{"compound": "O4 Ta1 V1", "space_group": "No. 12", "method": "r2SCAN+U", "dNN(Ta–O) [Å]": 1.82, "dNN(V–O) [Å]": 1.91}